Computed values

HSE06 gives a neutral nickel antisite on the silver site in intermetallic NiAgIn4 (P4/mmm) (24-site supercell) a density of states within about 0.4 eV of the Fermi level of 0.343 states/eV per atom.